Computed values

We ran PBE on ZrVF6 (Fm-3m) and found that its G-modulus is 34 GPa and its elastic modulus is 89 GPa.